Sn2Nb (space group No. 139), (100) face, thickness t = 9.1 Å
functional: AM05
remark: doubtful: it includes the strain energy of another functional's geometry
specific surface energy: 1.72 J m⁻²

AlScGe (space group No. 63), (010) face, thickness t = 19.6 Å
functional: DFT (LDA)
remark: doubtful: it includes the strain energy of another functional's geometry
specific surface energy: 1.48 J m⁻²

Mn6V5Ge (space group No. 65), (010) face, thickness t = 18.1 Å
functional: DFT-r2SCAN
remark: doubtful
specific surface energy: 2.32 J m⁻²

CdSnWO6 (space group P42nm), (100) surface, 7.3 Å film
functional: DFT-HSE06
specific surface energy: 0.81 J m⁻²

WMo2Al8 (space group C2/m), (100) surface, 13.5 Å film
functional: MACE-MPA-0 (machine-learned potential)
specific surface energy: 2.14 J m⁻²

LaScRhSi2 (space group I-4m2), (100) surface, 6.2 Å film
functional: DFT (LDA)
remark: doubtful: it includes the strain energy of another functional's geometry
specific surface energy: 1.78 J m⁻²

Hf4CN (space group No. 65), (010) face, thickness t = 7.5 Å
functional: DFT-PBEsol
specific surface energy: 2.35 J m⁻²

NbW2 (space group Cmmm), (100) surface, 9.5 Å film
functional: HISS
remark: doubtful: it includes the strain energy of another functional's geometry
specific surface energy: 4.15 J m⁻²

Ni3Co (space group No. 187), (11-20) face, thickness t = 7.4 Å
functional: EAM (force field)
specific surface energy: 2.09 J m⁻²

Mg3Ag2Ga4Al2 (space group P-3m1), (10-10) surface, 7.6 Å film
functional: r²SCAN+D4
remark: doubtful: it includes the strain energy of another functional's geometry
specific surface energy: 1.17 J m⁻²

CdMg2S2Se (space group No. 36), (100) face, thickness t = 12.3 Å
functional: DFT-HSE06
specific surface energy: 0.55 J m⁻²

Sn2V (space group No. 181), (0001) face, thickness t = 12.1 Å
functional: DFT-r2SCAN
remark: doubtful
specific surface energy: 0.56 J m⁻²

Al2SbBi (space group No. 122), (110) face, thickness t = 17.7 Å
functional: r²SCAN+rVV10
specific surface energy: 0.68 J m⁻²

sodium aurate (space group No. 63), (100) face, thickness t = 7.2 Å
functional: DFT-PBEsol
specific surface energy: 0.23 J m⁻²

titanium orthosilicate (space group No. 113), (001) face, thickness t = 11.4 Å
functional: DFT-PBEsol
specific surface energy: 2.19 J m⁻²

HgPb5Te6 (space group No. 12), (010) face, thickness t = 20.3 Å
functional: DFT-r2SCAN
specific surface energy: 0.23 J m⁻²

CuAgMg4 (space group No. 97), (100) face, thickness t = 16.2 Å
functional: DFT-PBEsol
specific surface energy: 1.07 J m⁻²

corundum-type gallia, (0001) face, thickness t = 4.5 Å
functional: DFT-PBEsol
specific surface energy: 1.19 J m⁻²

Pd3PtMg2 (space group No. 65), (010) face, thickness t = 6.1 Å
functional: DFT-HSE06
remark: doubtful: it includes the strain energy of another functional's geometry
specific surface energy: 1.35 J m⁻²

Sn2In3PtY3 (space group No. 189), (10-10) face, thickness t = 13.0 Å
functional: DFT-HSE06
remark: doubtful: it includes the strain energy of another functional's geometry
specific surface energy: 0.67 J m⁻²

ZrLaTe3 (space group No. 12), (100) face, thickness t = 12.6 Å
functional: HSE12s
remark: doubtful: it includes the strain energy of another functional's geometry
specific surface energy: 0.27 J m⁻²

zinc-blende ZnPo, (110) face, thickness t = 20.0 Å
functional: DFT-r2SCAN
specific surface energy: 0.24 J m⁻²

Cd2Hg3S2Te3 (space group R3m), (11-20) surface, 4.4 Å film
functional: DFT-PBEsol
specific surface energy: 0.16 J m⁻²

Sn4AgAuPd2 (space group No. 164), (11-20) face, thickness t = 10.4 Å
functional: GAM
remark: doubtful: it includes the strain energy of another functional's geometry
specific surface energy: 0.42 J m⁻²